crystal  functional  Sn-As bond length to the leaving ligand in the reactant [Å]  summed Wiberg-Mayer bond order to the departing ligand  relaxed bond force constant k_relaxed for the bond that dissociates [N/m]  atoms-in-molecules (AIM) charge on the leaving ligand in the reactant [e]  vertical bond dissociation energy, electronic energy only [kJ/mol]
gas-phase reaction SnCl2(AsH3) → SnCl2 + AsH3  PBE0-D3(BJ)  2.941  0.47  31  0.14  54